BiSbAs2O10 in P-1, +1% biaxial strain in the (100) plane / DFT (PBE) / unit-cell parameter a 5.529 Å / lattice constant b 5.824 Å / c lattice constant 7.473 Å / density ρ 5.044 g/cc / average nearest-neighbor distance ⟨dNN⟩ 1.805 Å / shortest Bi–X distance (X in the first shell) 2.089 Å
HfTiO4 (hafnium titanium oxide) in Pmmm, +2.25% shear deformation between [100] and [001] / DFT (PBEsol) / hole effective mass (harmonic mean over directions) 2.214 m_e / E_strain 1.838 meV atom⁻¹ / σ_shear 2.295 GPa